Calculated properties

formula & theory & remark & activation energy for migration of the Bi–vacancy pair on Ir sites [eV] \\
\hline
bismuth volume diffusion in crystalline fcc iridium & r2SCAN meta-GGA & this method missed its lab check & 2.73 \\